W$_2$Mo$_{13}$ (space group P$\bar{1}$) was studied in r²SCAN+SOC, where its density of electronic states g(E) within roughly 0.4 eV on either side of the Fermi level equals 0.564 states/eV per atom.
FrMnF3 (space group Pm-3m) was studied in GGA-PBEsol, where its maximum site-projected spin moment equals 4.357 μB.
Within r²SCAN, the (11$\bar{2}$0) face of RbCdInCl$_6$ (space group P312) (film 6.7 angstroms in thickness) is found to have a specific surface energy of 0.17 J/m2.
Within r²SCAN+SOC, a neutral Pt vacancy (VPt) (site 2 of 4) in Hf$_2$Pt$_9$Ga (space group P4/mmm) (24-atom simulation cell) is found to have a density of electronic states g(E) within roughly 0.4 eV on either side of the Fermi level of 0.369 states/eV per atom.
Within optB88-vdW, La3RhPt2Sn3 (space group P31m) is found to have a density of electronic states g(E) within roughly 0.4 eV on either side of the Fermi level of 0.432 states/eV per atom.
Hf2PdNi9 (space group P4/mmm) was studied in GGA-PBEsol, where its density of electronic states g(E) within roughly 0.4 eV on either side of the Fermi level equals 1.112 states/eV per atom, its near-E$_F$ spin polarization equals -11.02 % and its maximum site-projected spin moment equals 0.221 μB.
A neutral Sb-on-Cu antisite (SbCu) (site 1 of 11) in Cu$_{11}$Sb$_3$ (space group Pm) (28-atom simulation cell) was studied in HISS, where its density of electronic states g(E) within roughly 0.4 eV on either side of the Fermi level equals 0.168 states/eV per atom.
Within GGA-PBEsol, K$_2$Rh$_2$SeS$_3$ (space group Cm) is found to have an average volume per atom of 20.4 A^3/atom.
Within optPBE-vdW, the (001) face of NbIr (space group P2$_1$/m) (film 19.5 angstroms in thickness) is found to have a density of electronic states g(E) within roughly 0.2 eV on either side of the Fermi level of 0.760 states/eV per atom.
Within PET-OMat-S (machine-learned potential), Y$_2$FeGa$_6$ (space group Fm$\bar{3}$m) is found to have an E$_f$ of -0.51 eV per atom.
WTiSiGe$_3$ (space group C2) was studied in r²SCAN+SOC, where its density of electronic states g(E) within roughly 0.2 eV on either side of the Fermi level equals 0.337 states/eV per atom.
Within r²SCAN, the (001) surface of Mo3Zn2N (space group P4132) (10.1 Å film) is found to have a specific surface energy of 2.52 J/m2.
Within HSE, a neutral Te interstitial in Pt2AgTe3 (space group P-3m1) (36-atom cell) (remark: doubtful: a label or description may not fit the structure that was computed) is found to have a density of electronic states g(E) within roughly 0.4 eV on either side of the Fermi level of 0.209 states/eV per atom.
Hg$_3$Zn$_5$S$_5$Se$_3$ (space group P3m1) was studied in r²SCANh, where its computed max. energy gap near E$_F$ equals 0.720 eV and its computed electronic gap between occupied and empty levels equals 0.720 eV.
MgZn$_2$S$_2$Se (space group Imm2) was studied in HSE, where its average volume per atom equals 21.9 A^3/atom.
Within PET-OMat-S (machine-learned potential), La3Al4Ge2 (space group C2/m) is found to have a minimum optical phonon frequency ω$_{min}$ at the Γ point (imaginary modes negative) of 57.24 cm⁻¹.